Simulation summary

| Crystal | Space group | Method | Result |
|---|---|---|---|
| SrCuAl2 | Cmcm | r2SCAN | average QTAIM atomic volume of Sr 20.8 Å³; average QTAIM atomic volume of Cu 27.0 Å³; average QTAIM atomic volume of Al 19.5 Å³ |
| DyMn12 | I-4m2 | r2SCAN | average QTAIM atomic volume of Dy 17.3 Å³; average QTAIM atomic volume of Mn 15.8 Å³ |
| La4Ni2Pd5 | P2/m | r2SCAN | average QTAIM atomic volume of La 21.3 Å³; average QTAIM atomic volume of Ni 17.8 Å³; average QTAIM atomic volume of Pd 23.1 Å³ |
| Ca3Ni2As4 | C2/m | r2SCAN | average QTAIM atomic volume of Ca 13.8 Å³; average QTAIM atomic volume of Ni 17.8 Å³; average QTAIM atomic volume of As 26.2 Å³ |